Compound & Symmetry & Functional & Result \\
\hline
Cs2RuH5 & C2/m & r2SCAN & mass per unit volume 4.06 g/cc; energy relative to competing phases -59 meV per atom; energy of cohesion 2.63 eV per atom \\
Cs-Au-Hg compound CsAuHg & #216 & PBE & mass per unit volume 5.51 g/cc; energy of cohesion 1.40 eV per atom \\
GaMoO$_{3}$ (gallium molybdenum oxide) & #155 & r²SCAN+U+rVV10 & mass per unit volume 6.62 g/cc; energy relative to competing phases 14 meV per atom \\
TlTeF$_{5}$ & #1 & r2SCAN & mass per unit volume 5.43 g/cc; energy relative to competing phases 12 meV per atom; energy of cohesion 3.46 eV per atom \\
GdBiO$_{3}$ (gadolinium bismuth oxide) & #156 & r2SCAN & mass per unit volume 9.22 g/cc; energy of cohesion 5.41 eV per atom \\
Na$_{3}$MoO$_{4}$ (sodium molybdenum oxide) & #31 & r²SCAN+U & mass per unit volume 3.07 g/cc; energy relative to competing phases 59 meV per atom \\
Gd-Pt-Sn compound GdPtSn & #189 & PBE & mass per unit volume 11.63 g/cc; energy of cohesion 5.21 eV per atom; density of states at the Fermi energy 0.35 per eV per atom \\
NaZnP (sodium zinc phosphide) & #129 & r2SCAN & mass per unit volume 3.54 g/cc; energy relative to competing phases 22 meV per atom \\